Calculated properties

compound  symmetry  system  method  remark  result
amorphous Al2O3 on an amorphous InGaZn4O7 substrate  -  O atom (bonded to 1 Ga at 1.89 Å and 3 Zn at 1.91 to 2.08 Å; 2.9 Å from the defect's centre; 3.8 Å into the amorphous InGaZn4O7 from the interface) at an O vacancy (charge 0; 1.0 Å into the amorphous InGaZn4O7 from the interface) in a stack  HSE  one small model of the interface; includes a wider rearrangement of the stack; atoms move off their sites  intrinsic-atomic-orbital (IAO) charge of O (ground state) -1.16 e
the aqueous cleavage of the Si-Si bond of SiH3-SiH3 (a cluster model of silicon) by HF  -  6 further explicit waters, etchant at 1 mol/L, associative path  ωB97M-V/SMD//B3LYP-D4  this method missed its lab check  Gibbs energy barrier at 25 °C (largest rise from the reactants or any minimum reached first) 94.1 kJ/mol; log10 of the Eyring rate per bond in s⁻¹ (25 °C, 1 mol/L of etchant) -3.7; log10 of the second-order Eyring rate constant per bond in L mol⁻¹ s⁻¹ (25 °C, dilute limit) -3.7
amorphous InGaZnO4 with 6.9 OH per nm²  -  band of the Si-O stretch of O bonded to Ga and Si (mixed with the Ga-O stretch of O bonded to Ga and Si; 2 modes per cell) at the reacting site after the step O-H* + O-SiMe2(NMe2)* → (O)2SiMe2* + HNMe2 (earlier: SiMe2(NMe2)2 binds at O-H and loses NMe2 as HNMe2), 1.2 nm² cell  rev-vdW-DF2  not checked against measurements; one small patch, and a learned potential made the glass; the product may have lower forms  infrared intensity (per cell, field normal to the surface) 140 km/mol
ordered Hf0.5Zr0.5O2  No. 7  pair made of C substituting for O and Sr substituting for Hf, polar orthorhombic phase, Hf and Zr in alternate (001) planes, charge +1, spin 1/2, on the O site with 2 Hf and 2 Zr at a mean 2.19 Å, about C1 symmetry, nucleus: Hf with 6 O at 2.04 to 2.18 Å and 1 C at 2.36 Å, 2.36 Å from the atom with the most spin  HSE  this charge is never the stable one; the isotropic part lacks core polarization  isotropic ¹⁷⁷Hf hyperfine coupling a 3.87 MHz; axial ¹⁷⁷Hf hyperfine coupling b (A∥ = a + 2b) 4.05 MHz
O-covered InP(110) at a coverage of 0.7 O atoms/nm², starting from the clean surface  -  removal of one surface atom as InO(g), periodic surface cell, 1.47 nm² in area  r2SCAN+rVV10  not checked against measurements; an upper bound; this coverage is unstable against its neighbours, or a lower structure was missed  removal energy (at the easiest site found, with any ligands taken from the surface) 5.73 eV
amorphous ternary oxide containing indium and gallium in a mole ratio of 1 to 1  -  O atom (bonded to 2 In and 1 Ga; 3.17 Å from the defect) at an O vacancy holding one H (charge +1; as H on metal; the missing O was bonded to 1 In and 2 Ga; nearest metals Ga at 1.6 Å, In at 2.2 Å, Ga at 2.8 Å, In at 3.4 Å and Ga at 3.6 Å)  r²SCAN  not checked against measurements; a learned potential made the glass; includes a lasting rearrangement of the glass; without the cell's charged background, about 0.2 eV higher per unit of positive charge; with the core hole its sign may differ  initial-state O 1s binding-energy shift (relative to its element's mean in the defect-free film) 0.46 eV; initial-state O 1s binding-energy shift (relative to the same atom without the defect) 0.22 eV
Ni  Fm-3m  free-standing 1.73 nm thick (100) film, 10 atomic layers, 300 K, current along [011], by projection on atomic spheres  GGA-PBEsol  a lower magnetic state may have been missed  share of the ballistic conductance (layer 1 from the top) 9.8 %; share of the ballistic conductance (layer 2 from the top) 9.7 %; share of the ballistic conductance (layer 3 from the top) 9.9 %; share of the ballistic conductance (layer 4 from the top) 10.4 %; share of the ballistic conductance (layer 5 from the top) 10.2 %
Ge(GeH3)(OH)F-GeH3 + H2O2 reaction in water (Ge–Ge bond oxidation, Ge cluster model)  -  3 additional explicit water molecules, 1 M etchant, stepwise oxidation  ωB97M-V/C-PCM//B3LYP-D4  this method missed its lab check; the change with temperature is unreliable; ωB97M-V's barriers for Ge and SiGe are far above those from measured etch rates  log10 of the Eyring rate per bond in s⁻¹ (80 °C, 1 mol/L of etchant) -5.4
O-covered GaAs(110) at a coverage of 0.7 O atoms/nm², starting from the clean surface  -  removal of one surface atom as GaO(g), periodic surface cell, 1.35 nm² in area  rev-vdW-DF2//r2SCAN+rVV10  not checked against measurements; a rebuilt layer, which a real surface needn't reach; an upper bound  removal energy (at the easiest site found, with any ligands taken from the surface) 5.89 eV
cristobalite-like GeSe2  No. 122  C substituting for Se  HSE  -  distance from the C atom to its nearest neighbour, Se (charge +2) 1.78 Å; displacement of the C atom from the lattice site (charge +2) 1.20 Å; distance from the C atom to its nearest neighbour, Se (charge +1) 1.87 Å; displacement of the C atom from the lattice site (charge +1) 1.07 Å
the aqueous cleavage of the Sn-O bond of Sn(OH)3-OSi(OH)3 (a cluster model of a silicate of Sn) by HF with H3O⁺  -  3 further explicit waters, etchant at 1 mol/L, its parts already together, a path on which the metal first binds the new group  r2SCAN-D4/SMD//B3LYP-D4  this method missed its lab check; includes the metal's uptake of water; the metal may hold too few waters; forms with a further bridge, which can be much lower, were left out  Gibbs energy of the third transition state relative to the separated reactants (Sn-O breaks, 25 °C) -32.6 kJ/mol
TiN  No. 225  freestanding nanowire (growth direction [111], diameter 1.26 nm), Ti48N48 per period, 96 atoms in total  r²SCAN  magnetic here, unlike the bulk, perhaps spuriously  density of states at the Fermi level 0.378 states/(eV atom)